Computed values

[GGA-PBEsol] amorphous SiO2 with 4.1 OH per nm², band of the O-H stretch of hydrogen-bonded OH bonded to Ru and Si (one mode per cell) at the reacting site before the step O-H* + O-Ru(C5H5)* → (O)2Ru* + CpH (earlier: RuCp2 binds at O-H and loses Cp as CpH), 1.5 nm² cell (remark: not checked against measurements; one small patch, and a learned potential made the glass): IR intensity per cell with the field normal to the surface = 2.4 km/mol